Calculated properties

[r2SCAN on HSE06 geometries] 4H-SiC (P63mc), Al on Si's site next to Ge on Si's site, 4H polytype, charge 0, spin 1/2, on the hexagonal site of Si and the hexagonal site of Si, about C1 symmetry, nucleus: C with 2 Si at 1.84 to 1.85 Å, 1 Ge at 1.95 Å and 1 Al at 1.99 Å, 3.17 Å from the atom with the most spin (remark: probably depends on the cell's size): Voronoi spin population of the atom = 0.117 electrons
[r2SCAN on HSE06 geometries] c-elemental silicon, carbon–tellurium complex (CSi–TeSi), charge +1, spin 1/2, about C3v symmetry, nucleus: Si with 4 Si at 2.35 to 2.36 Å, 5.51 Å from the atom with the most spin, mean of 3 alike (remark: sensitive to the k-mesh): Voronoi spin population of the atom = 0.014 electrons
[DD-PBE0 on HSE06 geometries] HfO2 (Pca21), Mg on Hf's site next to Mg on Hf's site, charge -1, spin 1/2, about C1 symmetry, nucleus: Mg with 7 O at 1.95 to 2.35 Å, part of the defect, 2.06 Å from the atom with the most spin (remark: this charge is never the stable one; the electron may be partly the host's own): Voronoi spin population of the atom = -0.002 electrons